Computed values

Crystal, Space group, Theory, Average volume per atom [Å³/atom]
W2N, P6_3/mmc, PET-OMAD-S (machine-learned potential), 11.9